Simulation summary

According to DFT-LDA, Mo2Zn(10-10) (P-3m1, trigonal) (11.5 Å film) has a work function Φ of 4.32 eV.
At the GGA-PBEsol level, ScGeSe (P4/nmm, tetragonal) shows an elastic tensor component C33 of 136.9 GPa, an elastic tensor component C44 of 40.02 GPa and a Voigt-Reuss-Hill Poisson ratio ν_VRH of 0.235.
At the OFR2 level, NbSn2Te2S2Se2 (Cm) shows a density of states within about 0.4 eV of the Fermi energy of 0.326 states/eV per atom.
At the PET-MAD-S 1.6 (machine-learned potential) level, Ge substituting for Sb (4-fold site) in BaPdAgSb2 (Cmme) (1 in 12) shows a substitution energy of 0.36 eV.
At the r²SCAN+SOC level, Cu substituting for Au in Ca2PtAu (P4/mmm) (1 in 8) (remark: doubtful: it includes the strain energy of another functional's geometry) shows a substitution energy of 1.56 eV.
At the r²SCAN level, Ta4SnC2As(11-20) (P-6m2, hexagonal) (4.9 Å film) shows a work function Φ of 3.94 eV.
According to r²SCAN, Ge substituting for Al (7-fold site) in YPd4Al3 (R-3m) (1 in 12) has a density of states within about 0.4 eV of the Fermi energy of 0.386 states/eV per atom.
At the rVV10 level, Li2HOCl (P4mm, tetragonal) shows a Voigt–Reuss–Hill shear modulus of 14.40 GPa, a modulus of elasticity (Hill average) of 37.19 GPa, an elastic tensor component C11 of 58.56 GPa, an elastic tensor component C12 of 47.05 GPa and an elastic tensor component C13 of 22.22 GPa.